First-principles data

We ran DD-r²SCANH with spin-orbit coupling on Ca3In2Ge3O12 in Ia-3d and found that its difference between the lowest direct and fundamental band gaps (E_dir − Eg) in DD-r2SCANH is 0.00 eV. When CuHg2InS4 in #82 is calculated with r²SCAN+rVV10, the K0 is 69 GPa.